Computed values

Within LDA, a (110) SrTiO3/LaAlO3 perovskite SL (repeating sequence of 1 then 1 cation planes, unstressed cell) (remark: not checked against measurements) is found to have a relative energy ΔE referenced to 0.5 perovskite SrTiO3 and 0.5 perovskite LaAlO3 of 59.7 meV per formula unit.